GaN:Hg (P6_3mc, N_Hg = 6.1×10²⁰ cm⁻³, substitutional on 1.39% of the Ga sublattice), periodic neutral impurities, r2SCAN lattice of the undoped host, spin-orbit coupling neglected
functional: LAK on r²SCAN geometries
remark: not checked against measurements; its carriers are neither clearly free nor bound; the valence band edge is ill-defined
theoretical mean energy of the minority-spin in-gap impurity band above the valence band maximum: 0.17 eV
theoretical bottom of the dopant-induced minority-spin band in the bandgap, referenced to the top of the valence band: 0.09 eV
theoretical energy from the top of the valence band to the top of the minority-spin impurity band within the bandgap: 0.26 eV
degree of filling of the minority-spin dopant band in the forbidden gap: 51 %
proportion of the impurity-induced minority-spin gap states residing on mercury: 15 %
total projected weight on Hg's neighbors of the in-gap impurity states in the minority spin channel: 40 %

cubic BN (F-43m) with Si on 6.25% of the N sites (5.3×10²¹ cm⁻³), periodic array of neutral dopants, at the undoped r2SCAN lattice, site symmetry -43m, no spin-orbit coupling
functional: LAK on r²SCAN geometries
remark: not checked against measurements; another form is close in energy, and other methods may prefer it; its carriers are neither clearly free nor bound; the valence band edge is ill-defined
theoretical mean energy of the minority-spin in-gap impurity band above the valence band maximum: 1.78 eV
theoretical bottom of the dopant-induced minority-spin band in the bandgap, referenced to the top of the valence band: 1.38 eV
theoretical energy from the top of the valence band to the top of the minority-spin impurity band within the bandgap: 2.32 eV
degree of filling of the minority-spin dopant band in the forbidden gap: 67 %
proportion of the impurity-induced minority-spin gap states residing on silicon: 27 %
total projected weight on Si's neighbors of the in-gap impurity states in the minority spin channel: 33 %